First-principles data

When Ti₂TaSi₂ (P4/mbm) is calculated with r²SCAN, the mean energy of a set of vacancies is 3.02 eV.

We ran r2SCAN+rVV10 on antiperovskite Mn₃ZnN (remark: the magnetic order is undecided) and found that its largest atomic moment is 3.11 μB, its magnetisation is 0.00 T, its size of the spin polarisation at Fermi level is 0.00 % and its lead of parallel spins over the best other order is -2 meV per magnetic atom. When it is measured, the ordered moment is 1 μB (cubic, for Mn, 4.2 K, Mn II site).

When CaPb₃Se₄ (Cmmm) is calculated with r2SCAN+rVV10, the density is 7.17 g/cm³, the energy above competing phases is 15 meV/atom and the cohesive energy is 3.86 eV/atom.

When the (1 0 1) facet of Y₃Cu₂ (Cmmm) is calculated with r²SCAN, the surface energy is 1.17 J/m².

We ran G0W0 with the Bethe-Salpeter equation (from r2SCAN) on TiW₂O₈ (C2/c) and found that its calculated optical gap by G0W0 and the Bethe-Salpeter equation is 3.71 eV, its energy of the lowest direct exciton by G0W0 and the Bethe-Salpeter equation is 3.71 eV and its calculated binding energy of the exciton that the optical gap counts is 0.44 eV.

When Fe₃Co₄Si (I4/mmm) is calculated with r²SCAN, the elongation of the equilibrium shape is 1, the flatness of the equilibrium shape is 1.01, the mean surface energy of the equilibrium shape is 2.586 J/m², the formation energy of a 5 nm particle is -0.075 eV per atom and the sphericity of the equilibrium shape is 0.95.

We ran r2SCAN+U on schafarzikite-type CoSb₂O₄ and found that its net magnetic moment is 0.00 μB per atom.

When V₂Pt₃ (I4/mmm) is calculated with r²SCAN, the shear modulus is 115 GPa and the Young's modulus is 294 GPa.

We ran r²SCAN on orthorhombic Al₂W₃O₁₂ and found that its volume is 15.4 Å³ per atom.

When the (1 1 0) facet of GaAlSb₂ (I-42d) is calculated with r2SCAN+rVV10, the semilocal ionisation energy is 4.85 eV and the semilocal electron affinity is 3.75 eV.

When SmCu2Ge2 (I4/mmm) is calculated with r²SCAN, the volume is 17.1 Å³ per atom.

When 2H-BaNiO₃ (P6₃/mmc) is calculated with HSE06, the calculated least direct gap is 3.25 eV.

We ran PBEsol on YHfSn (I4/mmm) and found that its volume is 24.8 Å³ per atom.

We ran r²SCAN on the (2 0 1) facet of Nb₄NiGa (P4/mcc) (NSP calculation) and found that its work function is 4.00 eV.

We ran r²SCAN on Pd2Si (Fm-3m) and found that its density is 8.71 g/cm³, its energy above competing phases is 64 meV/atom, its cohesive energy is 4.91 eV/atom and its states at Fermi level is 0.61 per eV per atom. Experiment gives Pd2Si (P-62m) a density of 9.59 g/cm³.

We ran r²SCAN on Mg4Zn11BeS16 (I-42m) and found that its volume is 19.9 Å³ per atom.

When Zn₂Ta₂VO₈ (C2/c) is calculated with HSE06, the largest atomic moment is 2.21 μB, the magnetisation is 0.00 T and the lead of parallel spins over the best other order is -54 meV per magnetic atom.

When the (21-30) facet of Ho₅Tl₄ (P6₃/mcm) is calculated with r²SCAN, the work function is 3.56 eV.

When Cu₂MgGeSe₄ (I-42m) is calculated with r²SCAN, the volume is 22.6 Å³ per atom.

When a neutral missing Se atom in HgBeSe₂ (I-42d) is calculated with r2SCANh, the change of the net moment by a vacancy is 0.00 μB.

We ran r²SCAN on CuAu-ordered InAlAs₂ and found that its electronic permittivity by r2SCAN is 9.79.

We ran RPBE on the (010) surface of YNiGa2 (Cmcm) and found that its adsorption energy of H by RPBE is -0.28 eV, its adsorption energy of S by RPBE is -2.14 eV and its adsorption energy of H less that of S by RPBE is 1.87 eV.

We ran RPBE on the (01-18) facet of VFe₆Ge (R-3m) (slab: large) and found that its adsorption energy of CH3 by RPBE is 0.41 eV.

We ran r²SCAN on the (0001) facet of Mg₂Mn₃O₈ (P6₃mc) (remark: may be polar) and found that its surface energy is 1.09 J/m².

When MnFe₅Al₄ (C2/m) is calculated with r²SCAN, the formation energy is -0.17 eV per atom.

When Zn₇Hf₈VF₄₈ (R-3) is calculated with PBE0 (remark: the magnetic order is undecided), the largest atomic moment is 2.27 μB and the magnetisation is 0.03 T.

When Tl₆Te₃S (P2₁/c) is calculated with r²SCAN, the net magnetic moment is 0.00 μB per atom.

When La₂Au₅Ge₃ (P4mm) is calculated with r²SCAN, the volume is 21.3 Å³ per atom.

We ran r2SCAN+U on Ca₇Ni₁₂WO₃₂ (P1) and found that its shear modulus is 57 GPa and its Young's modulus is 149 GPa.

When RbLi₆TaO₆ (R-3m) is calculated with r²SCAN, the shear modulus is 63 GPa and the Young's modulus is 158 GPa.

When Al₃₁TaO₄₈ (R3) is calculated with r²SCAN (remark: the magnetic order is undecided), the largest atomic moment is 0.78 μB, the magnetisation is 0.03 T and the lead of parallel spins over the best other order is 0.0 meV per magnetic atom.

When Ba₇Ta₁₆VO₄₈ (P-31m) is calculated with r2SCANh, the volume is 15.1 Å³ per atom.